PBEsol on HSE06 geometries gives a Zn-on-Ga antisite defect paired with a Mg-on-Zn substitution in GaInO4Zn (space group P2/m, no. 10) (Ga and Zn ordered in rows, charge 0, spin 1/2, about C1 symmetry, nucleus: Zn with 4 O at 1.94 to 1.99 Å, part of the defect, 2.54 Å from the atom with the most spin) (remark: the isotropic part lacks core polarization) an isotropic ⁶⁷Zn hyperfine coupling a of -11.5 MHz and an axial ⁶⁷Zn hyperfine coupling b (A∥ = a + 2b) of 3.92 MHz.
r2SCAN on HSE06 geometries predicts that N on O's site next to a vacancy of Zn in wurtzite ZnO (space group P63mc) (charge 0, spin 1/2, about C1 symmetry, nucleus: Zn with 4 O at 1.94 to 2.06 Å, 2.89 Å from the atom with the most spin) (remark: this charge is never the stable one; the isotropic part lacks core polarization) has an isotropic ⁶⁷Zn hyperfine coupling a of -0.04 MHz and an axial ⁶⁷Zn hyperfine coupling b (A∥ = a + 2b) of 0.81 MHz.
DD-PBE0 on HSE06 geometries gives Zn on Si's site next to a vacancy of Si in diamond cubic Si (space group Fd-3m) (charge -2, spin 1, about C3v symmetry, nucleus: Zn with 3 Si at 2.38 Å, part of the defect, 3.58 Å from the atom with the most spin) (remark: the isotropic part lacks core polarization) an isotropic ⁶⁷Zn hyperfine coupling a of -5.87 MHz and an axial ⁶⁷Zn hyperfine coupling b (A∥ = a + 2b) of -0.65 MHz.